{"formula": "α-Al2O3", "sg": "R-3c", "case": "P on Al's site, charge +2", "xc": "hybrid DFT (HSE06)", "P self-force constant along the softest principal axis [eV/Å²]": 36.5, "on-site force constant of P along the intermediate principal axis [eV/Å²]": 39.2, "on-site force constant of P along the stiffest direction [eV/Å²]": 39.2}